## β-Ga₂O₃ (010) surface without adsorbates, surface Ga atom (bonded to H and 3 O; 0.2 Å below the adsorbate-free surface's top heavy atom) beside reacted B2H6 (split into B2H5 (on O) and H (on Ga)), adsorption density 0.73 nm⁻²
r²SCAN ΔSCF on r²SCAN+rVV10 geometries results
remark: its lab check passed, but had no case like this; the surface is metastable, as it has a lower form; other products may be lower
core-level Ga 2p3/2 binding-energy shift (relative to the substrate's own line): -0.40 eV
initial-state part of the Ga 2p3/2 shift (relative to the substrate's own line): -0.27 eV
final-state (screening) part of the Ga 2p3/2 shift (relative to the substrate's own line): -0.13 eV

## H-passivated Ge(110) surface with one H bonded to each top-layer Ge, band of the bend of GeH bonded to three Ge (24 modes per cell), 1.4 nm² supercell
rev-vdW-DF2 results
remark: not checked against measurements
infrared intensity (per cell, field normal to the surface): 15 km/mol